r2SCAN+rVV10 gives an isolated slab with 10 metal-atom layers built from bulk ferroelectric Pca21 Hf0.5Zr0.5O2 in the (111) orientation (polar axis [001], Hf planes alternating with Zr planes, adsorbed F⁻ (positive face) and F on O sites (negative face), each at a coverage of 1 per 45 Å²) (remark: not checked against measurements) a mean bond length of O bound to 4 cations (at the polarization's negative face) of 2.18 Å and a mean Bader charge of O bound to 4 cations (at the polarization's negative face) of -1.33 e.

r2SCAN+rVV10 gives an isolated slab with 7 metal-atom layers built from bulk ferroelectric Pca21 HfO2 in the (001) orientation (polar axis along c, clean surfaces, labeled by the as-cut polarization) (remark: not checked against measurements; the film left that phase as it relaxed, and what it became depends on the search) a mean bond length of O bound to 4 cations (at the polarization's negative face) of 2.23 Å.